DFT results

With rev-vdW-DF2, we obtain for Lu incorporated on the Ta sublattice (Lu_Ta) (site 1 of 2) in 6R-TaS₂ (1 of 8 replaced) (remark: doubtful: it includes the strain energy of another functional's geometry) a substitution energy of -1.24 eV.